Calculated properties

- 4H-SiC, pair made of a germanium substitutional on silicon and a missing carbon atom, hexagonal (h) Si site and quasicubic (k) C site, spin moment 0 μB (q = 0) and 1 μB (q = -1), metastable at q = -1: DD-r2SCAN (−/0) CTL above the VBM 2.76 eV, (−/0) CTL below the CBM 0.75 eV
- alpha-quartz SiO2 (P3221), S on O's site next to interstitial Li, net spin 1 μB at charge 0 and 0 μB at charge -1: HSE (remark: one charge is never the lowest (negative U)) (−/0) CTL above the VBM 5.43 eV, (−/0) CTL below the CBM 2.39 eV
- ordered ZnSe0.25S0.75 (P-43m, no. 215), silicon substitutional on sulfur, alloy with an ordered atomic arrangement: G₀W₀@r2SCAN + r2SCAN relaxation energies (remark: an unsure finite-size correction; the host's gap may be too narrow; not converged with the cell's size; not checked against measurements) (2+/4+) CTL above the VBM 0.68 eV
- Hf1 O2 (Pca21, no. 29), pair made of a scandium substitutional on hafnium and a silicon substitutional on hafnium, ground-state configuration in each charge state: r²SCAN (remark: the pair may not be bound; not checked against measurements) (3−/2−) CTL above the VBM 4.57 eV, d(E_T − E_V)/dp, -2/-3 level 36 meV/GPa, pressure dependence of the (-2/-3) level depth below E_C, d(E_C − E_T)/dP -24 meV/GPa